Q: What does HISS give for Mn2Pt10AsP (I4/mmm) (spin-unpolarized)?
A: The volume is 14.9 Å³ per atom.

Q: What does r2SCAN+D3(BJ) give for Pt5Se9Te (Cm)?
A: The volume is 21.3 Å³ per atom.

Task: estimate the r2SCAN result for NiZrO3 (R-3).
Answer: volume 11.4 Å³ per atom

Task: estimate the PET-OMAD-S (machine-learned potential) result for Ge2Sn2STe3 (P4/mmm).
Answer: volume 26.8 Å³ per atom